Calculated properties

According to rev-vdW-DF2, ZrCl4 adsorbed on bare Re(0001) (coverage 0.95 per nm², intact) has a shortest bond length between an Zr atom of the adsorbate and an Re atom of the surface of 2.71 Å.